DFT results

trigonal Pt₃TiSe₈ in P-3m1, neutral Se antisite on the Pt site (Se_{Pt}) (site 2 of 2), supercell of 36 atoms
functional: r²SCAN+SOC
density of states within about 0.4 eV of the Fermi level: 0.239 states/eV per atom

cubic InRh₇ in Fm-3m, Cd-on-In substitution (Cd_{In}), 1 of 4 replaced
functional: MS0
density of states within about 0.4 eV of the Fermi level: 0.962 states/eV per atom

tetragonal PtRh₂Sc in P4/mmm
functional: HSE06
density of states within about 0.4 eV of the Fermi level: 0.577 states/eV per atom
shear modulus (Hill average): 114.6 GPa
Young's modulus (Hill average): 291.8 GPa
elastic constant C11: 326.0 GPa
elastic constant C12: 153.7 GPa
elastic constant C13: 162.8 GPa

LaYPd5Ga2 in P4/mmm
functional: PBEsol
density of states within about 0.4 eV of the Fermi level: 0.507 states/eV per atom

Zr3In2Al in P4/mmm, Tl substituting for Al, 1 in 4
functional: HSE06
density of states within about 0.4 eV of the Fermi level: 0.487 states/eV per atom

monoclinic TaHfS₂Se₂ in Cm, As-on-Se substitution (As_{Se}) (next to 3 Ta), 1 of 12 replaced
functional: r2SCAN
density of states within about 0.4 eV of the Fermi level: 0.306 states/eV per atom

fluorite-type In₂Pt, Ta-on-In substitution (Ta_{In}), 12.5% Ta doping
functional: PBEsol
remark: doubtful: the k-mesh, or the interpolation on it, may be too coarse
density of states within about 0.4 eV of the Fermi level: 0.403 states/eV per atom

tetragonal Pd₅CrP in P4/mmm, neutral P antisite on the Cr site (P_{Cr}), supercell of 28 atoms
functional: BLYP
density of states within about 0.4 eV of the Fermi level: 0.583 states/eV per atom
spin polarisation near the Fermi level: 59.21 %
net spin moment of the cell: 11.36 μB
largest spin moment on one atom: 3.580 μB

Sr2Cu2SiGe3 in Pm
functional: r2SCAN
density of states within about 0.4 eV of the Fermi level: 0.309 states/eV per atom

monoclinic Cu₂Co₆Nb₃Ta in Cm, neutral Ta antisite on the Nb site (Ta_{Nb}) (next to 10 Co, 2 Cu, 3 Nb and 1 Ta), supercell of 36 atoms
functional: r2SCAN
density of states within about 0.4 eV of the Fermi level: 1.172 states/eV per atom

tetragonal Zn₄Ag₃MgBa₂ in P-4m2, neutral interstitial Zn (Znᵢ), supercell of 30 atoms
functional: HSEsol
density of states within about 0.4 eV of the Fermi level: 0.463 states/eV per atom

Mg2PtPd3 in Cmmm
functional: HSE06
density of states within about 0.4 eV of the Fermi level: 0.311 states/eV per atom